Simulation summary

Zn9Mn3(PO4)8 (space group P-1) was studied in r²SCAN+U, where its density ρ equals 3.85 g/cc and its energy above the convex hull of competing phases equals 1 meV per atom. LaTa2SbO9 (space group Cmcm) was studied in r²SCAN+D4, where its density ρ equals 7.33 g/cc and its energy above the convex hull of competing phases equals 29 meV per atom.